DFT results

Crystal  Case  Theory  Remark  ²⁹Si principal hyperfine coupling constant (smallest in magnitude) [MHz]  ²⁹Si A-tensor principal component of second-largest magnitude [MHz]  ²⁹Si HF tensor principal value Aii (largest in magnitude) [MHz]
4H-carborundum  Au_i defect, 4H polytype, charge +2, spin 1/2, about Cs symmetry, nucleus: Si with 4 C at 1.84 to 1.89 Å, 1.84 Å from the atom with the most spin, mean of 2 alike  HSE06  the isotropic part lacks core polarization  23.2  23.4  24.1